When Pt₄Pd₃NiSi₈ (Pm) (ε_biax = +3% in the (001) plane) is calculated with r2SCAN meta-GGA, the first-shell Ni bond distance (max.) is 3.004 Å and the strain component in the direction normal to (001) is -2.529 %. We ran DFT (PBEsol) on Fe₂CoPdNi₄ (Pmmm) (uniaxial strain ε = -1.5% along [010]) and found that its first-shell Ni bond distance (max.) is 2.549 Å and its mean lateral strain ε_lat is 0.535 %. When PtNi₃SiGe₃ (Pm) (ε_biax = +0.8% in the (001) plane) is calculated with DFT (PBEsol), the first-shell Ni bond distance (max.) is 2.871 Å and the strain component in the direction normal to (001) is -0.856 %. We ran DFT (PBE) on FeNiCdZn (Pmm2) (ε_biax = -1.2% in the (001) plane) and found that its first-shell Ni bond distance (max.) is 3.010 Å and its strain component in the direction normal to (001) is 1.479 %. We ran DFT (PBEsol) on Co₃NiSi₈ (Pmmm) (ε_biax = +3% in the (001) plane) and found that its first-shell Ni bond distance (max.) is 2.359 Å and its strain component in the direction normal to (001) is -2.583 %. When MnP-type nickel monosilicide (Pnma) (uniaxial strain ε = +1% along [010]) is calculated with DFT (PBE), the first-shell Ni bond distance (max.) is 2.702 Å and the mean lateral strain ε_lat is -0.414 %. When PdNiSi₂ (Pmc2₁) (ε_biax = +1% in the (100) plane) is calculated with DFT (PBEsol), the first-shell Ni bond distance (max.) is 2.433 Å and the strain component in the direction normal to (100) is -1.371 %. When PtNiSi₂ (Pmc2₁) (uniaxial strain ε = -4.5% along [001]) is calculated with DFT (PBE), the first-shell Ni bond distance (max.) is 2.867 Å and the mean lateral strain ε_lat is 1.528 %. When FePtNi₂ (Pmmm) (ε_biax = -0.8% in the (001) plane) is calculated with DFT (PBEsol), the first-shell Ni bond distance (max.) is 2.810 Å and the strain component in the direction normal to (001) is 0.813 %.